Calculated properties

| Compound | Symmetry | Case | Functional | Remark | Result |
|---|---|---|---|---|---|
| N diffusion along the Σ11 (113)[1$\bar{1}$0] symmetric tilt grain boundary in fcc Ir | - | - | r²SCAN | this method missed its lab check | segregation energy from the Ir lattice interior, most stable bulk site as reference (negative = stable segregation) -0.50 eV |
| thermal Co ALD on Co(0001) with Co(tmeda)Cl$_{2}$ as the precursor and SiH$_{4}$ as the co-reactant | - | doses: 10 Pa for 2 s then 100 Pa for 10 s, with 5 s purges, tmeda: tetramethylethylenediamine | a mean-field microkinetic model on optB88-vdW//rev-vdW-DF2 (worse than guessing on published processes) | this model missed its lab check; the model has no sink for the precursor's carbon, so any that stays limits growth; some by-products' volatility is assumed; saturation is unsure, as dense layers rebuild the surface; self-limited growth, with solid C favoured | net Co growth per cycle at 300 °C 8.4 atoms/nm² |
| transition state of the gas-phase insertion Ru(CH3)Cp(CO)2 + SiF2 → Ru(SiF2CH3)Cp(CO)2 | - | step 1 of 2 on the singlet surface | ωB97X-D3(BJ) | - | magnitude of the imaginary wavenumber 194 1/cm; sum of Hirshfeld charges on the atoms of the first reactant 0.12 e |
| free-standing α-Ga$_{2}$O$_{3}$(11$\bar{2}$0) slab (corundum, R$\bar{3}$c) with 4 cation layers | - | orientation given in the axes of a 5.0 × 5.0 × 13.4 Å cell, both faces clean | r2SCAN+rVV10 | not checked against measurements | absolute in-plane polar displacement of the cations with respect to the anions at mid-film 0.204 Å; size of the out-of-plane polar shift between the cation and anion sublattices in the middle of the film 0.000 Å |
| pre-reactive complex in the gas-phase reaction of TaI$_{5}$ with (CH$_{3}$)$_{3}$CNH$_{2}$ forming Ta((CH$_{3}$)$_{3}$CNH)I4 and HI | - | 2S+1 = 1 | ωB97X-D3(BJ) | - | r_H–I (bond formed during the reaction) 2.96 Å; Mayer bond index of the H-I bond that the reaction creates 0.00 |
| rearranged, initially bare monoclinic ZrO$_{2}$(001) surface at an adsorbed HCl coverage of 11.2 nm⁻² | - | 1.07 nm² surface cell | r2SCAN+rVV10 | a rebuilt layer, which a real surface needn't reach | mean QTAIM (Bader) atomic charge in the starting surface, surface O subsequently bonded to 1 added H -1.27 e; post-modification mean Bader charge of surface O bound to 1 added H -1.30 e; mean interatomic distance, prior to modification, along the O–Zr back bonds that stay intact, for surface O binding 1 added H 2.034 Å; mean O–Zr back-bond length after modification, intact back bonds of surface O bonded to 1 added H 2.129 Å |
| CO dissociation to C* + O* on Si-terminated NiSi$_{2}$(111) at 15.6 nm⁻² Si precoverage | - | surface cell area 1.15 nm² | harmonic transition-state theory on optB88-vdW//rev-vdW-DF2 | the same calculation in rev-vdW-DF2 missed its lab check on clean surfaces' barriers; the barrier may be too high, as the path starts above the reactants' lowest state; the surface itself rearranges | log10 k$_{fwd}$ (s⁻¹) at 200 °C 1.3; log10 k$_{fwd}$ (s⁻¹) at 300 °C 2.7; log10 k$_{fwd}$ (s⁻¹) at 400 °C 3.7; log10 of the reactive sticking coefficient at 300 °C -10.1 |
| single Ir adatom on monolayer h-BN under 1.5% of biaxial tension | - | - | r2SCAN+rVV10 | this method missed its lab check on metal adatoms; functionals disagree on its spin | adsorption energy relative to the free atom (negative = bound) -1.151 eV |
| InAl3P4 | P-43m | Be on Al's site, an ordered alloy | HSE | may be too deep; the host's gap may be too narrow; not checked against measurements | (-/0) acceptor level above the valence band 0.26 eV; (-/0) acceptor level below the conduction band 2.15 eV |
| α-cristobalite SiO$_{2}$(101) surface with 4.9 single silanol groups/nm² | - | reaction O-Zr(C5H5)(NMe2)2* + H2 → O-ZrH(C5H5)(NMe2)* + HNMe2 (co-reactant's ligand exchange; following O-H* + ZrCp(NMe2)3 → O-Zr(C5H5)(NMe2)2* + HNMe2; the grafted Zr is bonded to one O of the surface), 1.63 nm² supercell | r2SCAN+rVV10 | this method missed its lab check on barriers; includes a rearrangement after desorption | overall E$_{a}$ (max. rise from any state to a later state, incl. desorption) 0.99 eV |
| wurtzite AlN | P63mc | Cr on Al's site, net spin 2 μB at charge +1 and 3 μB at charge 0 | HISS | from an extrapolated curve; such barriers missed their lab check, and real ones can be far lower | classical electron capture barrier at charge +1 from the configuration coordinate diagram 2.43 eV |
| amorphous oxide of In and Ga in the atomic ratio 1:2 | - | O atom (bonded to 1 In and 2 Ga at 1.83 to 2.09 Å) (the lower in coupling of 2 such), non-defective cell, melt-quench realization 5 | LAK on r2SCAN geometries | such values missed their lab check; a learned potential made the glass; the sign means little, as η is near 1 | ¹⁷O C_Q -4.56 MHz |